Formula & Space group & Method & Result \\
\hline
La6SbAs2S3 & C2/m & r2SCAN+rVV10 & mean energy of the filled sulfur 3p states measured from the Fermi level -4.47 eV \\
AgCu2SiSe4 & I-42m & r2SCAN meta-GGA & mean energy of the filled selenium 4p states measured from the Fermi level -3.39 eV \\
Y2CTe & R3m & r2SCAN meta-GGA & mean energy of the filled tellurium 5p states measured from the Fermi level -2.85 eV \\
Bi$_{3}$SeS$_{3}$ & P2$_{1}$/m, No. 11 & r2SCAN+rVV10 & mean energy of the filled sulfur 3p states measured from the Fermi level -3.60 eV \\